First-principles data

an O vacancy near the interface of amorphous HfO2 on amorphous SiO2 (model 2), 5.3 Å into the amorphous SiO2 from interface 1, total charge 0, reaction: Si-Si + a free H atom → Si• + H-Si, or a bridge of H by RPBE (remark: one path at one site in one model; not checked against measurements) -> Ea,fwd 0.11 eV, activation energy of the reverse reaction 1.72 eV, energy of the final state relative to the initial state -1.60 eV
silicon dangling bond with two N neighbors and one O neighbor, near the interface between Si(001) and Si₄O₅N₂, 1.9 Å into the amorphous Si4O5N2 from interface 1, total charge 0, reaction: Si• + H2S → Si-SH + H by LC-ωPBE (remark: one path at one site in one model; not checked against measurements) -> Ea,fwd 0.67 eV, activation energy of the reverse reaction 0.13 eV, energy of the final state relative to the initial state 0.53 eV
missing O atom near the interface of amorphous ZrO₂ with amorphous Al₂O₃, 0.6 Å into the amorphous ZrO2 from interface 1, total charge 0, reaction: the O vacancy + H2 → 2 H on its cations by r2SCAN (remark: one path at one site in one model; the H2 is bound to the site; an end point may not be fully relaxed; the start is hardly a minimum; the climb out of an intermediate well exceeds this barrier; more than one step, with one saddle converged; not checked against measurements) -> Ea,fwd 0.01 eV
N vacancy near the pseudomorphic Al₀.₂₅Ga₀.₇₅N/GaN(0001) interface, 6.0 Å into the Al0.25Ga0.75N from interface 1, the Ga face, (0001), of GaN against Al0.25Ga0.75N, total charge +1, reaction: the N vacancy + H2 → 2 H on its cations by r2SCAN (remark: one path at one site in one model; the H2 is bound to the site; not checked against measurements) -> Ea,fwd 0.14 eV, activation energy of the reverse reaction 1.85 eV, energy of the final state relative to the initial state -1.71 eV
Ge_2O≡Ge dangling bond near the Ge(001)/HfO₂ interface, 0.4 Å into the Ge from interface 2, the lower (001) face of Ge against HfO2, total charge 0, reaction: among the atoms of Ge-H + HF, a step that breaks Ge-H, O-Hf, Hf-O, O-H and Hf-F and forms Ge-F, Hf-O and H-H by HISS (remark: one path at one site in one model; a more direct path may be much lower; an end point may not be fully relaxed; may include a change elsewhere in the stack; more than one step, with one saddle converged; the path dips below its start; not checked against measurements) -> Ea,fwd 1.58 eV
O vacancy near the SiO₂/Al₀.₂₅Ga₀.₇₅N interface, polar faces of Al₀.₂₅Ga₀.₇₅N, 3.0 Å into the amorphous SiO2 from interface 1, the metal face, (0001), of Al0.25Ga0.75N against SiO2, total charge 0, reaction: Si-Si + H2O → Si-OH + H-Si by HSE06 (remark: one path at one site in one model; the molecule starts bonded to another atom; may include a change elsewhere in the stack; more than one step, with one saddle converged; not checked against measurements) -> Ea,fwd 3.48 eV
Si dangling bond backed by three C near the nitrided SiO₂/4H-SiC interface on the polar faces, 0.7 Å into the 4H-SiC from interface 1, the Si face, (0001), of 4H-SiC against nitrided SiO2, total charge 0, reaction: Si-H + HCl → Si-Cl + H2 by RPBE (remark: one path at one site in one model; not checked against measurements) -> Ea,fwd 0.97 eV
regular gallium–oxygen bond near the interface of SiO₂ on the polar faces of GaN, 0.0 Å into the GaN from interface 1, the Ga face, (0001), of GaN against SiO2, total charge 0, reaction: among the atoms of Ga-O + HF, a step that breaks Ga-O, Ga-F and O-H and forms Ga-F, Ga-O and O-H by HISS (remark: one path at one site in one model; a more direct path may be much lower; not checked against measurements) -> Ea,fwd 0.56 eV, activation energy of the reverse reaction 1.26 eV
an S vacancy near the interface of amorphous Al2O3 on monolayer MoS2, 1.5 Å into the monolayer MoS2 from interface 2, total charge +1, reaction: H in the S vacancy → the vacancy + H on a nearby anion by r2SCAN+rVV10 (remark: one path at one site in one model; not checked against measurements) -> Ea,fwd 1.59 eV, activation energy of the reverse reaction 2.82 eV, energy of the final state relative to the initial state -1.23 eV
unsaturated Ge bond with Ge_2Si back-bonds near the SiO₂/Si₀.₂₅Ge₀.₇₅(001) interface, Si₀.₂₅Ge₀.₇₅ being strain-free, 0.5 Å into the Si0.25Ge0.75 from interface 2, total charge 0, reaction: Ge• + HF → Ge-F + H by RPBE (remark: one path at one site in one model; the released atom ends up bonded, not free; not checked against measurements) -> Ea,fwd 1.12 eV, activation energy of the reverse reaction 1.20 eV, energy of the final state relative to the initial state -0.07 eV
an N dangling bond (backed by two Si) near the interface of Si3N4 on the polar faces of Al0.25Ga0.75N, 4.8 Å into the amorphous Si3N4 from interface 2, the N face, (000-1), of Al0.25Ga0.75N against Si3N4, total charge 0, reaction: N-H + H′2 → N-H′ + HH′ by r2SCAN+rVV10 (remark: one path at one site in one model; more than one step, with one saddle converged; HSE06 and r2SCAN have different tops; not checked against measurements) -> Ea,fwd 1.65 eV, activation energy of the reverse reaction 1.65 eV
a Si dangling bond (backed by three O) near the interface of SiO2 on Si(001), 3.1 Å into the amorphous SiO2 from interface 1, total charge 0, reaction: Si• + HCl → Si-Cl + H by RPBE (remark: one path at one site in one model; not checked against measurements) -> Ea,fwd 0.39 eV, activation energy of the reverse reaction 0.50 eV, energy of the final state relative to the initial state -0.11 eV
dangling bond of Si3≡Si• type near the Si(001)/HfO₂ interface, 0.6 Å into the Si from interface 1, the upper (001) face of Si against HfO2, total charge 0, reaction: Si-H + H2O → Si-OH + H2 by RPBE (remark: one path at one site in one model; not checked against measurements) -> Ea,fwd 1.59 eV, activation energy of the reverse reaction 1.52 eV, energy of the final state relative to the initial state 0.07 eV
In dangling-bond defect (two In–P back bonds, one In–O) in the interfacial region of Al₂O₃ on In-terminated InP(001), 0.5 Å into the InP from interface 1, the upper cation-terminated (001) face of InP against Al2O3, total charge 0, reaction: In• + HCl → In-Cl + H by LC-ωPBE (remark: one path at one site in one model; the released atom ends up bonded, not free; a higher saddle may be missing; not checked against measurements) -> Ea,fwd 1.04 eV
normally bonded Si-Si pair near the interface between SiO₂ and the (001) face of Si₀.₇₅Ge₀.₂₅ constrained to the Si in-plane lattice parameter, 1.5 Å into the Si0.75Ge0.25 from interface 1, total charge 0, reaction: Si-Si + H2 → Si-H + H-Si by RPBE (remark: one path at one site in one model; not checked against measurements) -> Ea,fwd 1.01 eV, activation energy of the reverse reaction 1.29 eV, energy of the final state relative to the initial state -0.28 eV
O vacancy near the interface of SiO₂ on Si₀.₅Ge₀.₅(001) at the in-plane lattice constant of Si, 0.9 Å into the Si0.5Ge0.5 from interface 1, total charge 0, reaction: Si-Si + HCl → Si-Cl + H-Si by HSE06 (remark: one path at one site in one model; not checked against measurements) -> Ea,fwd 0.64 eV, activation energy of the reverse reaction 1.95 eV, energy of the final state relative to the initial state -1.31 eV